| Crystal | Symmetry | System | Theory | Remark | Result |
|---|---|---|---|---|---|
| TiNbCo4Al2 | P-4m2 | -1% biaxial strain in the (001) plane | PET-OMat-S (machine-learned potential) | - | energy relative to the unstrained cell 2.364 meV/atom; mean in-plane stress, positive in tension -2.929 GPa |
| HfSi4Ta2Zr | Pmm2 | (001) in-plane biaxial strain of +3%, no out-of-plane cell relaxation | SevenNet-l3i5 (machine-learned potential) | doubtful: it relaxed to a cell whose proportions differ from the given one's by over 8% | energy relative to the unstrained cell 32.03 meV/atom; mean in-plane stress, positive in tension 9.131 GPa |
| CdInO4Sc | R3m | (0001) in-plane biaxial strain of +2.4%, no out-of-plane cell relaxation | SevenNet-l3i5+D3(BJ) (machine-learned potential) | - | energy relative to the unstrained cell 15.38 meV/atom; mean in-plane stress, positive in tension 6.966 GPa |
| Ba2O6TaTi | P4/mmm | (001)-plane biaxial strain: +0.5% | MACE-MPA-0 (machine-learned potential) | - | energy relative to the unstrained cell 0.664 meV/atom; mean in-plane stress, positive in tension 1.527 GPa |
| Au3Cu3Sn2 | P-6m2 | (0001)-plane biaxial strain: -1% | PET-OMat-S (machine-learned potential) | - | energy relative to the unstrained cell 0.703 meV/atom; mean in-plane stress, positive in tension -0.678 GPa |
| Cu2GaAlO4 | P-3m1 | +0.5% uniaxial strain along [11-20] | SevenNet-0 (machine-learned potential) | - | energy relative to the unstrained cell 0.164 meV/atom; uniaxial stress, positive in tension 0.966 GPa |
| Co3NiSi4 | P2_1 | (100) in-plane biaxial strain of +4.5%, no out-of-plane cell relaxation | PET-OMat-S (machine-learned potential) | - | energy relative to the unstrained cell 57.20 meV/atom; mean in-plane stress, positive in tension 16.08 GPa |
| tetragonal O3SrZr | I4/mcm | uniaxial [001] strain of -0.8% | MACE-MPA-0 (machine-learned potential) | - | energy relative to the unstrained cell 0.836 meV/atom; uniaxial stress, positive in tension -2.345 GPa |
| CaCeCuO4 | Aem2 | (001)-plane biaxial strain: -1% | MACE-MPA-0 (machine-learned potential) | - | energy relative to the unstrained cell 1.335 meV/atom; mean in-plane stress, positive in tension -1.660 GPa |
| alpha-Sn | - | under uniaxial strain of +1.6% in the [001] direction, other dimensions fixed | GFN1-xTB (tight binding) | - | energy relative to the unstrained cell 2.083 meV/atom; uniaxial stress, positive in tension 1.183 GPa |
| C6NbTa5 | Pmmm | (001)-plane biaxial strain: +0.75% | PET-MAD-S 1.6 (machine-learned potential) | - | energy relative to the unstrained cell 1.808 meV/atom; mean in-plane stress, positive in tension 3.419 GPa |
| Sc4AlN5 | Immm | +0.8% biaxial strain in the (010) plane | GGA-PBEsol | - | energy relative to the unstrained cell 1.826 meV/atom; mean in-plane stress, positive in tension 3.620 GPa |
| CsVMo2O8 | P-3m1 | +3% shear strain between [11-20] and [0001] | PET-OMat-S (machine-learned potential) | - | energy relative to the unstrained cell 0.735 meV/atom; shear stress 0.433 GPa |
| Hf3N8Si3 | R3 | +3.38% [0001]/[1-100] shear strain | PET-OMAD-S (machine-learned potential) | - | energy relative to the unstrained cell 3.089 meV/atom; shear stress 2.433 GPa |
| Ga3K2Mg3 | R3m | +1.12% [11-20]/[1-100] shear strain | PET-OMat-S (machine-learned potential) | - | energy relative to the unstrained cell 0.057 meV/atom; shear stress 0.061 GPa |
| PtS8SnZr2 | C2/m | (100)-plane biaxial strain: -1.2% | PET-OMAD-S (machine-learned potential) | - | energy relative to the unstrained cell 1.354 meV/atom; mean in-plane stress, positive in tension -0.871 GPa |